Simulation summary

compound & symmetry & system & theory & remark & heat of formation [eV atom⁻¹] \\
\hline
Ca2MgBeSb2H2 & P3m1 & (1+1) SL & BLYP & doubtful: it includes the strain energy of another functional's geometry & -0.6 \\
Cr4Mn6AlIn & P4/mmm & (1+1) SL & optB86b-vdW & - & 0.0 \\
Fe4Ti2SiGe & P4/mmm & (1+1) SL & DFT (PBEsol) & - & -0.7 \\
CdInSbSe & R3m & - & PET-OMat-S (machine-learned potential) & - & -0.3 \\